Computed values

formula; system; theory; remark; vertical level above valence band of 4H-SiC (charge 0 to -1) [eV]; relaxation energy after the vertical transition (charge 0 to -1) [eV]; vertical level above valence band of 4H-SiC (charge -1 to 0) [eV]; relaxation energy after the vertical transition (charge -1 to 0) [eV]; mass-weighted displacement ΔQ between the charge states (0/-1) [amu^½ Å]
a C vacancy near the interface of SiO2 on 4H-SiC(11-20); 6.8 Å into the 4H-SiC from interface 2, at a site bonded to 4 Si; HSE06; "one site in one model; a metastable level; this method missed its lab check"; 3.33; 0.53; 2.15; 0.65; 2.9